Simulation summary

r2SCAN meta-GGA predicts that an In atom (bonded to 6 O; 2.60 Å from the defect) at an O vacancy holding two H (charge +2; as one H on metal and a hydroxyl; the missing O was bonded to 2 Ga and 2 Zn; nearest metals Ga at 1.8 Å, Ga at 1.9 Å, Zn at 2.6 Å, Zn at 3.4 Å and Zn at 3.6 Å) in low-density a-InGaZnO4 model with ρ = 5.24 g·cm⁻³ (remark: not checked against measurements; a learned potential made the glass; includes a lasting rearrangement of the glass; without the cell's charged background, about 0.2 eV higher per unit of positive charge; with the core hole its sign may differ) has an initial-state chemical shift of the In 1s binding energy from its mean in the defect-free film of -0.22 eV and an initial-state indium 1s core-electron binding energy minus that of the same atom without the defect of -0.07 eV.